Calculated properties

With r2SCAN+rVV10, we obtain for a Si dangling bond (backed by three Si, a centre of the Pb family) near the interface of SiO2 on Si0.75Ge0.25(110) strained to Si (0.9 Å into the Si0.75Ge0.25 from interface 1, total charge 0, reaction: Si-H + H2O → Si-OH + H2) (remark: one path at one site in one model; not checked against measurements) an initial-state energy relative to the isolated neutral passivated site and gas-phase H₂O of -0.43 eV, a transition state (TS) energy with the non-interacting neutral passivated defect and H₂O gas molecule as the reference of 1.09 eV and a final-state energy EFS measured from the neutral passivated site and gas-phase H₂O at infinite separation of -0.79 eV.